Simulation summary

DFT (r2SCAN) gives an O atom (bonded to 2 In and 1 Ga; 3.50 Å from the defect) at interstitial H (charge -1; as a hydroxyl; nearest metals Ga at 2.4 Å, Ga at 2.4 Å, Zn at 2.6 Å, Zn at 3.1 Å and Zn at 3.1 Å) in InGaZnO4 in the amorphous phase (remark: such values missed their lab check; a learned potential made the glass; metals trap two of the electrons, and in HSE06 such forms are almost never as stable as charge +1; includes a lasting rearrangement of the glass) a quadrupole coupling C_Q of ¹⁷O of 5.05 MHz and a field-gradient asymmetry η of 0.36.
RPBE//rev-vdW-DF2 gives CH3 adlayer on the Si-terminated NbSi2 (10-12) facet (surface cell area 1.53 nm²) (remark: not checked against measurements; the surface itself rearranges; at best metastable in rev-vdW-DF2; may be far too high, as forms that rebuild the surface were set aside) a mean adsorption energy per adsorbate (negative if bound) (11.1 per nm²) of -1.17 eV and a mean adsorption energy per adsorbate (negative if bound) (11.7 per nm²) of -1.01 eV.
transition-state theory on HSE06-D3(BJ)//r²SCAN+rVV10 with a ωB97M-V cluster correction gives the reaction O-H* + SiH2(NEt2)2 → O-SiH(NEt2)2* + H2 (first ligand exchange) on hydroxylated α-cristobalite SiO2(101) (single silanols, 4.9 OH/nm²) (1.63 nm² supercell) (remark: r2SCAN+rVV10 missed its lab check on barriers) a log10 of the rate constant of crossing the barrier in s⁻¹ (from the adsorbed state, 100 °C) of -7.5, a log10 of the rate constant of crossing the barrier in s⁻¹ (from the adsorbed state, 200 °C) of -3.4, a log10 of the rate constant of crossing the barrier in s⁻¹ (from the adsorbed state, 300 °C) of -0.7 and a log10 of the rate constant of crossing the barrier in s⁻¹ (from the adsorbed state, 400 °C) of 1.2.
DD-r²SCAN gives Au on Si's site in diamond cubic Si in Fd-3m (in its lowest form at each charge) (remark: the spin is unsure) a lowest principal value of the elastic dipole (positive if it expands the crystal) (charge +1, Fermi level at the valence band top) of -3.3 eV, a middle principal value of the elastic dipole (positive if it expands the crystal) (charge +1, Fermi level at the valence band top) of -3.3 eV and a highest principal value of the elastic dipole (positive if it expands the crystal) (charge +1, Fermi level at the valence band top) of 11.0 eV.
rev-vdW-DF2 predicts that Ru(10-15) with adsorbed CH3C(CH2)C(CH3)CHO has a shortest bond from adsorbate C to surface Ru of 2.16 Å, a shortest bond from adsorbate O to surface Ru of 1.99 Å, a longest C-C bond length within the adsorbate of 1.52 Å and a C-O bond length within the adsorbate of 1.34 Å.
rev-vdW-DF2//r²SCAN+rVV10 predicts that the etch step (*Br)2(*O)2HfBr2 → the surface without it + HfBr4(g) (HfBr4 leaving; once the site has reacted with 4 HBr) on bare amorphous HfO2 (1.19 nm² cell) (remark: not checked against measurements; one patch of a glass that a learned potential made; other bonds change too) has a reaction energy (to the separated products) of 1.81 eV and a desorption energy of the gaseous product of 1.61 eV.
r²SCAN ΔSCF on r²SCAN+rVV10 geometries predicts that a C atom (in C2H5O; bonded to 3 H and C) of reacted SiMe3(OEt) (split into C3H9Si (on O) and C2H5O (on Mo)) on Mo(110) surface with a 1/2 ML (2×1) oxygen overlayer in threefold sites (areal coverage of 0.89 per square nanometer) (remark: not checked against measurements; other products may be lower) has a core-level C 1s binding-energy shift (relative to C bonded to 3 H and C in gaseous SiMe3(OEt), after adding the adsorbate-free surface's work function) of -0.43 eV, an initial-state part of the C 1s shift (relative to C bonded to 3 H and C in gaseous SiMe3(OEt), after adding the adsorbate-free surface's work function) of 1.44 eV and a final-state (screening) part of the C 1s shift (relative to C bonded to 3 H and C in gaseous SiMe3(OEt), after adding the adsorbate-free surface's work function) of -1.87 eV.
ωB97M-V without VV10//ωB97X-D3(BJ) gives gaseous WCpH2 (name: (cyclopentadienyl)dihydridotungsten) (remark: not checked against measurements; a ground state's spin is unsure) a mean static electronic polarizability of 14.3 Å³.